Simulation summary

Cl-decorated interface (7.3 Cl/nm²) between two C49 ZrSi2(001) crystals, stack given from the bottom upwards, close-packed rows aligned
functional: LAK + Landauer transport
remark: the same calculation in r2SCAN missed its lab check on sharp joins of pure metals; an idealized interface; may not be converged; a lower structure may exist
specific resistance: 17.0 fΩ m²
mean electron reflection probability: 86.3 %
Landauer conductance per area: 0.05078 ×10¹⁵ S/m²

bare α-Al2O3(0001), O atom (bonded to O and Al of the surface) of adsorbed atomic O, coverage 0.73 per nm²
functional: r²SCAN ΔSCF on r²SCAN+rVV10 geometries
remark: less sure, as electrons probably drifted into a level that the hole pulls down
core-level O 1s binding energy (from the vacuum level of the adsorbate-free surface, calibrated to one measured line): 536.54 eV
core-level O 1s binding-energy shift (relative to the substrate's own line): 1.20 eV
final-state (screening) part of the O 1s shift (relative to the substrate's own line): -0.43 eV

C vacancy near the SiO2/4H-SiC interface, with SiO2 on both polar faces, 3.1 Å into the 4H-SiC from interface 2, the C face, (000-1), of 4H-SiC against SiO2, at a site bonded to 4 Si, Fermi level at the VBM of 4H-SiC, against graphite
functional: hybrid DFT (HSE06)
remark: one site in one model; the carrier is trapped on other atoms nearby; not checked against measurements
formation energy (charge 0): 4.48 eV

zinc-blende SiGe [F-43m], P on Ge's site next to a vacancy of Si, an ordered alloy, charge -1, spin 1, about C3v symmetry, nucleus: Si with 4 Ge at 2.40 to 2.41 Å, 6.23 Å from the atom with the most spin, mean of 6 alike
functional: hybrid DFT (HSE06)
remark: the ground state is unsure
net spin on the atom (in its Voronoi cell): 0.018 electrons
net s spin on the atom (in its PAW sphere): 0.001 electrons
net p spin on the atom (in its PAW sphere): 0.007 electrons

CH2C(O)CHCCHC* dissociation into CCHCCHCO* and CH2* on Rh(111)
functional: harmonic transition-state theory on rev-vdW-DF2
remark: this method missed its lab check on barriers
log10 of the forward rate constant in s⁻¹ (200 °C): 2.5
log10 of the forward rate constant in s⁻¹ (300 °C): 4.4
log10 of the forward rate constant in s⁻¹ (400 °C): 5.8
log10 of the backward rate constant in s⁻¹ (300 °C, per site at unit coverages): 4.6

a-Si2N2O with mixed termination (1.7 NH2 + 3.4 OH + 3.4 NH per nm²), RuO4 adsorbed, in-plane cell area 1.18 nm²
functional: r²SCAN+rVV10
remark: not checked against measurements; an electron probably moves on adsorption; one patch of a glass that a learned potential made; the slab has a lower form
molecular adsorption energy (negative if bound): -0.57 eV

amorphous Si3N4 with 4.3 NH2 and 4.3 NH per nm², reaction N-H* + HfCp2Cl2 → N-Hf(C5H5)2Cl* + HCl (HfCp2Cl2 = dichlorobis(cyclopentadienyl)hafnium), 1.16 nm² cell
functional: optB88-vdW//r²SCAN+rVV10
remark: not checked against measurements; its edge-sharing tetrahedra may be unusually reactive; one patch of a glass that a learned potential made; the adsorbed by-product has given its proton to another atom; the slab has a lower form
reaction energy (from the separated reactants to the adsorbed products): -0.96 eV
desorption energy of the gaseous product: 1.33 eV

InGaZnO4 in the amorphous state, O atom (bonded to 1 In, 1 Ga and 1 Zn; 3.72 Å from the defect) at an O vacancy holding two H (charge 0; as two H on metals; the missing O was bonded to 2 In, 1 Ga and 1 Zn; nearest metals Ga at 2.1 Å, In at 2.2 Å, Zn at 2.3 Å, In at 2.5 Å and Zn at 3.2 Å)
functional: LAK on r²SCAN geometries
remark: such values missed their lab check; a learned potential made the glass
quadrupole coupling C_Q of ¹⁷O: 4.84 MHz